crystal	symmetry	functional	result	experiment
UBi2O6	P-3m1	r2SCAN+rVV10	density 10.09 g/cm3; energy relative to the most stable decomposition products 7 meV atom⁻¹; E_coh 5.40 eV/atom	-
K2C2O4	Pbam	r2SCAN+rVV10	density 2.50 g/cm3; E_coh 5.30 eV/atom	-
Au3KS2	P-3m1	r2SCAN meta-GGA	density 7.10 g/cm3; energy relative to the most stable decomposition products 16 meV atom⁻¹; E_coh 3.33 eV/atom	-
VGaO4	C2/m	r2SCAN meta-GGA	density 4.52 g/cm3; energy relative to the most stable decomposition products 24 meV atom⁻¹; E_coh 5.45 eV/atom	-
NiNaF3	Pm-3m	r2SCAN+rVV10	density 3.85 g/cm3; energy relative to the most stable decomposition products 72 meV atom⁻¹; E_coh 4.27 eV/atom	-
Cu3ScO6	R-3m	r2SCAN meta-GGA	density 3.79 g/cm3; E_coh 4.48 eV/atom	-
AlMn2ThGe	P4/nmm	r2SCAN meta-GGA	density 7.59 g/cm3; energy relative to the most stable decomposition products 50 meV atom⁻¹; E_coh 4.42 eV/atom; DOS at EF 0.53 per eV per atom	-
Pd2Fe5O12	P-1	r2SCAN+U	density 5.52 g/cm3; energy relative to the most stable decomposition products 120 meV atom⁻¹	-
CaGeIrO6	P312	r2SCAN meta-GGA	density 6.00 g/cm3; E_coh 5.06 eV/atom	-
AgMnCl3	Pm-3m	r2SCAN+U	density 3.74 g/cm3; energy relative to the most stable decomposition products 245 meV atom⁻¹	-
InNbCo2	Fm-3m	r2SCAN meta-GGA	density 9.34 g/cm3; energy relative to the most stable decomposition products -48 meV atom⁻¹; E_coh 4.70 eV/atom; DOS at EF 0.21 per eV per atom	-
La2Ca3Sb4	P63/mcm	r2SCAN+rVV10	density 4.94 g/cm3; E_coh 4.11 eV/atom	-
Ni2ZnO4	I41/a	r2SCAN+U	density 5.95 g/cm3; energy relative to the most stable decomposition products -28 meV atom⁻¹	-
Ni3O4	Fd-3m	r2SCAN meta-GGA	density 5.98 g/cm3; E_coh 4.74 eV/atom; DOS at EF 0.448 per eV per atom	-
LiB2C2	Pnnm	r2SCAN meta-GGA	density 1.95 g/cm3; energy relative to the most stable decomposition products 215 meV atom⁻¹; DOS at EF 0.23 per eV per atom	-
Ni2MnVSb2	I-42d	r2SCAN+rVV10	density 7.71 g/cm3; energy relative to the most stable decomposition products 8 meV atom⁻¹; E_coh 4.29 eV/atom; DOS at EF 0.63 per eV per atom	-
CuAs2F7	Cm	r2SCAN+rVV10	density 3.86 g/cm3; energy relative to the most stable decomposition products 122 meV atom⁻¹; E_coh 3.64 eV/atom	-
Mg2BaLi2	I4/mmm	GGA-PBE	density 2.16 g/cm3; energy relative to the most stable decomposition products 76 meV atom⁻¹; E_coh 1.60 eV/atom; DOS at EF 0.73 per eV per atom	-
Ir5VSc2B2	P4/mbm	GGA-PBE	density 13.70 g/cm3; energy relative to the most stable decomposition products 22 meV atom⁻¹; E_coh 7.04 eV/atom; DOS at EF 0.47 per eV per atom	-
CaZn2P2	P-3m1	r2SCAN meta-GGA	density 4.07 g/cm3; energy relative to the most stable decomposition products -105 meV atom⁻¹; E_coh 3.21 eV/atom	-
Be5Li2H12	I-4	GGA-PBE	density 0.72 g/cm3; E_coh 2.70 eV/atom	-
hexagonal YSF	-	GGA-PBE	density 3.86 g/cm3; energy relative to the most stable decomposition products 26 meV atom⁻¹; E_coh 5.78 eV/atom	density = 3.93 g/cm³ (hexagonal β, 293 K, directly measured, not X-ray, direct density measurement)
Tc2Al5	C2/m	r2SCAN meta-GGA	density 5.52 g/cm3; E_coh 4.88 eV/atom; DOS at EF 0.193 per eV per atom	-
ThCs2As2	Ibam	r2SCAN+rVV10	density 4.75 g/cm3; energy relative to the most stable decomposition products 139 meV atom⁻¹; E_coh 3.65 eV/atom	-